Computed values

anatase TiO2, (112) film at -2% biaxial strain, space group C2/c, the ideal anatase cell's axes a ≤ b, single domain at 0 K and fixed strain by DFT-PBEsol (remark: the same calculation in r2SCAN+rVV10 missed its lab check) -> effective out-of-plane k value over ±1 MV/cm 59.5, out-of-plane polarization change ΔP⊥ under an applied field of 1 MV/cm 5.18 μC cm⁻², out-of-plane energy storage density at 1 MV/cm 2.58 J/cm³
TiO₂ in the anatase structure with 1 interstitial Sc accompanying 3 Sc-for-Ti substitution per 16 formula units, stress-free P1 cell, most stable atomic arrangement found, axes from the ideal anatase lattice (a ≤ b), evaluated for a single domain at 0 K with strain clamped by r²SCAN+rVV10 with PBEsol's Born charges and ε∞ (remark: this method missed its lab check; seems to include a switch that may be irreversible; the cell is polar, so this may be a frozen ferroelectric's response) -> a-axis large-signal dielectric constant κ for a ±1 MV/cm field swing 83.7, electric-field-induced polarisation at 1 MV/cm along the stiffer of the ±a directions 5.57 μC cm⁻², dielectric energy density under 1 MV/cm applied in the less polarizable sense along a 2.64 J/cm³, electric-field-induced polarisation at 1 MV/cm along the softer of the ±a directions 9.07 μC cm⁻², Wst (1 MV/cm, E ∥ a, softer sense) 2.64 J/cm³
perovskite (BaTiO₃)_8 containing 3 substitutional Sn at Ti positions, one quasi-random cell, stress-free, space group Cm, pseudocubic axes a ≤ b ≤ c, single domain at 0 K and fixed strain by DFT (LDA) (remark: the same calculation in r2SCAN+rVV10 missed its lab check; the cell is polar, so this may be a frozen ferroelectric's response) -> a-axis large-signal dielectric constant κ for a ±1 MV/cm field swing 38.5, electric-field-induced polarisation at 1 MV/cm along the stiffer of the ±a directions 2.86 μC cm⁻², dielectric energy density under 1 MV/cm applied in the less polarizable sense along a 1.40 J/cm³, electric-field-induced polarisation at 1 MV/cm along the softer of the ±a directions 3.78 μC cm⁻², Wst (1 MV/cm, E ∥ a, softer sense) 2.08 J/cm³
rock-salt MgO supercell with 5 of its 16 Mg atoms replaced by Be, lowest-energy config. found, stress = 0, SG P1, pseudocubic a ≤ b ≤ c, single domain, 0 K, const. strain by DFT (LDA) (remark: not checked against measurements; the rock-salt cell is probably only metastable; r2SCAN+rVV10 misses the rise in permittivity seen in real (Be,Mg)O films) -> dielectric constant along c between fields of ±1 MV/cm 10.0, induced polarization along c at 1 MV/cm 0.80 μC cm⁻², stored energy density ∫E dP from 0 to 1 MV/cm along c 0.40 J/cm³
perovskite (CaTiO₃)_8 containing 2 substitutional Hf at Ti positions, single quasirandom supercell, lattice fixed at its zero-stress parameters, P21 symmetry, a ≤ b ≤ c in pseudocubic notation, single-domain state at 0 K by DFT (LDA) (remark: the same calculation in r2SCAN+rVV10 missed its lab check; r2SCAN+rVV10 overestimates undoped CaTiO3's permittivity) -> a-axis large-signal dielectric constant κ for a ±1 MV/cm field swing 107, ΔPa at E = 1 MV/cm 9.36 μC cm⁻², ESD at 1 MV/cm along a 3.68 J/cm³
GdScO₃ perovskite, monodomain P21/m phase under +1% (001) epitaxial strain, pseudocubic axes chosen so that a ≤ b, 0 K, lattice vectors fixed by r²SCAN+rVV10 with PBEsol's Born charges and ε∞ (remark: not checked against measurements) -> effective out-of-plane k value over ±1 MV/cm 22.5, out-of-plane polarization change ΔP⊥ under an applied field of 1 MV/cm 1.90 μC cm⁻², out-of-plane energy storage density at 1 MV/cm 0.96 J/cm³
(001) rs-MgO/rs-BeO SL, 1 and 1 cation planes in turn, stress-free, space group P21, pseudocubic axes a ≤ b, single domain at 0 K and fixed strain by DFT (LDA) (remark: not checked against measurements; the rock-salt cell is probably only metastable; r2SCAN+rVV10 misses the rise in permittivity seen in real (Be,Mg)O films) -> εr (E ⊥ layers, between ±1 MV/cm) 7.57, P(1 MV/cm) − P(0) normal to the layers 0.58 μC cm⁻², energy-storage density W at E = 1 MV/cm (E ⊥ layers) 0.29 J/cm³
rutile TiO2 with 6 Zr for Ti in 8 formula units, one quasi-random cell, stress-free, space group Cm, the ideal rutile cell's axes a ≤ b, single domain at 0 K and fixed strain by DFT-PBEsol (remark: the same calculation in r2SCAN+rVV10 missed its lab check; the cell is polar, so this may be a frozen ferroelectric's response; undoped rutile TiO2 comes out much too soft) -> large-signal permittivity along b over ±1 MV/cm 50.7, electric-field-induced polarisation at 1 MV/cm along the stiffer of +b and −b 4.36 μC cm⁻², stored energy density U under an electric field of 1 MV/cm in the less polarizable sense along b 2.15 J/cm³, induced dipole moment per unit volume at 1 MV/cm along the dielectrically softer sense of b 4.45 μC cm⁻², Wst (1 MV/cm, E ∥ b, softer sense) 2.22 J/cm³
rutile cell of 8 TiO₂ formula units with 1 Ti replaced with Gd and 1 H inserted interstitially, lowest-energy ordering found, stress-free lattice, symmetry P1, ideal rutile axes chosen so that a ≤ b, single domain, mechanically clamped response at 0 K by DFT (LDA) (remark: the same calculation in r2SCAN+rVV10 missed its lab check; the cell is polar, so this may be a frozen ferroelectric's response; undoped rutile TiO2 comes out much too soft) -> dielectric constant along c between fields of ±1 MV/cm 69.3, P(1 MV/cm) − P(0) along c in the stiffer sense 5.92 μC cm⁻², stored energy density at 1 MV/cm along c (stiffer field polarity) 2.93 J/cm³, electric polarisation induced by a 1 MV/cm field in the more polarisable sense of the c axis 6.17 μC cm⁻², volumetric energy density stored on charging to 1 MV/cm along c with the softer bias polarity 3.10 J/cm³
rutile phase of TiO₂, (001) film clamped to the lattice of WO2, space group I-4, the ideal rutile cell's axes a ≤ b, single domain at 0 K and fixed strain by r²SCAN+rVV10 with PBEsol's Born charges and ε∞ (remark: this method missed its lab check; undoped rutile TiO2 comes out much too soft) -> effective out-of-plane k value over ±1 MV/cm 73.4, out-of-plane polarization change ΔP⊥ under an applied field of 1 MV/cm 6.41 μC cm⁻², out-of-plane energy storage density at 1 MV/cm 3.19 J/cm³
rutile phase of TiO₂, (100) film strained 50% of the way to the lattice of RhO2, space group Pnn2, the ideal rutile cell's axes, single domain at 0 K and fixed strain by r²SCAN+rVV10 with PBEsol's Born charges and ε∞ (remark: this method missed its lab check; functionals disagree on whether it's polar; the cell is polar, so this may be a frozen ferroelectric's response; undoped rutile TiO2 comes out much too soft) -> effective out-of-plane k value over ±1 MV/cm 292, out-of-plane polarization change ΔP⊥ under an applied field of 1 MV/cm 25.76 μC cm⁻², out-of-plane energy storage density at 1 MV/cm 10.06 J/cm³
BaTiO₃ perovskite, R3m, fully optimized at zero pressure, pseudocubic axes ordered a ≤ b ≤ c, single-domain fixed-cell response at 0 K by DFT (LDA) (remark: the same calculation in r2SCAN+rVV10 missed its lab check; seems to include a switch that may be irreversible; the cell is polar, so this may be a frozen ferroelectric's response) -> large-signal permittivity along b over ±1 MV/cm 259, electric-field-induced polarisation at 1 MV/cm along the stiffer of +b and −b 5.69 μC cm⁻², stored energy density U under an electric field of 1 MV/cm in the less polarizable sense along b 2.58 J/cm³, induced dipole moment per unit volume at 1 MV/cm along the dielectrically softer sense of b 40.07 μC cm⁻², Wst (1 MV/cm, E ∥ b, softer sense) 3.24 J/cm³
layered Ruddlesden-Popper perovskite Sr₃Ti₂O₇, (001) film at +3% biaxial strain, space group Cmc21, the ideal Ruddlesden-Popper cell's axes a ≤ b, single domain at 0 K and fixed strain by DFT-PBEsol (remark: the same calculation in r2SCAN+rVV10 missed its lab check; the cell is polar, so this may be a frozen ferroelectric's response) -> effective out-of-plane k value over ±1 MV/cm 22.1, out-of-plane polarization change ΔP⊥ under an applied field of 1 MV/cm 1.87 μC cm⁻², out-of-plane energy storage density at 1 MV/cm 0.93 J/cm³
perovskite SrTiO₃ with 2 substitutional Ta_Ti and 1 V_Sr in 4 formula units, lowest-energy config. found, stress = 0, SG C2, pseudocubic a ≤ b ≤ c, single domain, 0 K, const. strain by r²SCAN+rVV10 with PBEsol's Born charges and ε∞ (remark: this method missed its lab check; the cell is polar, so this may be a frozen ferroelectric's response; its symmetry isn't settled; omits the quantum motion that keeps real SrTiO3 non-polar) -> a-axis large-signal dielectric constant κ for a ±1 MV/cm field swing 166, ΔPa at E = 1 MV/cm 14.62 μC cm⁻², ESD at 1 MV/cm along a 5.53 J/cm³
rock-salt MgO, (001) film at +2% biaxial strain, space group I4/mmm, pseudocubic axes a ≤ b, single domain at 0 K and fixed strain by DFT (LDA) (remark: not checked against measurements; r2SCAN+rVV10 misses the rise in permittivity seen in real (Be,Mg)O films) -> effective out-of-plane k value over ±1 MV/cm 8.05, out-of-plane polarization change ΔP⊥ under an applied field of 1 MV/cm 0.62 μC cm⁻², out-of-plane energy storage density at 1 MV/cm 0.31 J/cm³
TiO₂ (anatase, 8 f.u.) with Sc on 2 of the Ti sites and Cl on 2 of the O sites, stress-free P1 cell, most stable atomic arrangement found, axes from the ideal anatase lattice (a ≤ b), evaluated for a single domain at 0 K with strain clamped by r²SCAN+rVV10 with PBEsol's Born charges and ε∞ (remark: this method missed its lab check) -> large-signal permittivity along b over ±1 MV/cm 36.8, electric-field-induced polarisation at 1 MV/cm along the stiffer of +b and −b 3.16 μC cm⁻², stored energy density U under an electric field of 1 MV/cm in the less polarizable sense along b 1.57 J/cm³, induced dipole moment per unit volume at 1 MV/cm along the dielectrically softer sense of b 3.18 μC cm⁻², Wst (1 MV/cm, E ∥ b, softer sense) 1.58 J/cm³